formula & space group & case & functional & substitutional energy [eV] \\
\hline
NaRb$_{2}$AsF$_{6}$ & Fm$\bar{3}$m & substitutional Cd on the Na site, 1 out of 4 & r2SCAN meta-GGA & 4.2 \\